{"formula": "La5TlSeS3", "sg": "Cm", "xc": "r²SCAN", "calculated Eg [eV]": 0.00}
{"formula": "Zr6AuBi2", "sg": "P31m", "case": "neutral hydrogen interstitial, periodic cell with 27 atoms", "xc": "SG4", "density of states within about 0.4 eV of the Fermi energy [states/eV per atom]": 0.703}
{"formula": "Ta4ZnGaC2", "sg": "P-6m2", "xc": "HISS+SOC", "calculated Eg [eV]": 0.00}
{"formula": "ordered In0.5Ga0.5As0.5Sb0.5", "sg": "P-4m2", "case": "phosphorus replacing arsenic (next to 4 Ga), substituted fraction x = 1/8", "xc": "GGA-PBEsol", "energy of substitution [eV]": 0.06}
{"formula": "Zr2CuGe4", "sg": "Cmcm", "case": "(001) surface, 5.6 Å film", "xc": "PET-OMat-S (machine-learned potential)", "surface formation energy [J/m^2]": 1.45}
{"formula": "NaLa2TlSeS3", "sg": "Pm", "xc": "GGA-PBEsol", "calculated Eg [eV]": 1.39}
{"formula": "BaCo2N2", "case": "(101) film, about 8 Å thick (on the ordered crystal's own axes), with Fe for the outermost Co", "xc": "WC", "magnetization M [μ_B/atom]": 0.13}
{"formula": "ordered W0.6Mo0.4SSe", "sg": "Cm", "xc": "r2SCAN+D3(BJ)", "mean spacing of neighbouring layers [Å]": 6.382}